DFT results

compound, space group, system, functional, remark, result
Al2AsSb, R3m, +0.8% biaxial strain in the (10-10) plane, GGA-PBEsol, -, computed smallest direct gap 0.321 eV
Hf5ZrN6 (hafnium zirconium nitride), No. 189, +0.75% [0001] uniaxial strain, GGA-PBEsol, -, density of states within about 0.4 eV of the Fermi level 0.272 states/eV per atom
intermetallic ScTiCu2, No. 123, -3.6% (001) biaxial strain, GGA-PBEsol, -, "density of states within about 0.2 eV of the Fermi level 1.129 states/eV per atom; mean Fermi velocity 2.480 10⁵ m/s; spin polarisation near the Fermi level 13.03 %; largest spin moment on one atom 0.383 μB; energy relative to the unstrained cell 18.73 meV/atom; mean in-plane stress, positive in tension -4.642 GPa"
ordered Mg0.5Zn0.5O, No. 115, -3% (001) biaxial strain, LDA, without LO-TO splitting, highest zone-center phonon frequency 573 cm⁻¹